Computed values

interstitial H in amorphous InGaZnO4, charge -1, with H bonded to In at 1.82 Å, In at 1.96 Å, and 2.52 Å from the nearest O / DFT (r2SCAN) (remark: a learned potential made the glass; this method's wavenumbers just missed their lab check) / highest harmonic wavenumber of H 1578 cm^-1 / Bader net charge on hydrogen -0.44 e